{"formula": "Rb2InBiI6", "sg": "R-3", "case": "-1.2% biaxial strain in the (11-20) plane", "xc": "DFT (PBEsol)", "E(ε) − E(0) [meV/atom]": 0.665, "half-trace of the in-plane stress tensor (compression negative) [GPa]": -0.192}